Simulation summary

r²SCAN gives Al$_{2}$Ag$_{2}$Ta$_{2}$C [R-3m] a formation energy of -0.3 eV/atom. RPBE predicts that Ni4B3 [C2/c] (remark: +2.03 eV on another face) has an adsorption energy of C by RPBE of 2.49 eV. r²SCAN predicts that Zn$_{5}$Rh$_{6}$V [Cmmm] has a density of 10.37 g/cm³, an energy above competing phases of -19 meV/atom, a cohesive energy of 4.23 eV/atom and a states at Fermi level of 0.44 per eV per atom. r2SCAN+rVV10 gives CaMg2Te3 [P63/mmc] an energy above competing phases of 35 meV/atom and a cohesive energy of 3.51 eV/atom.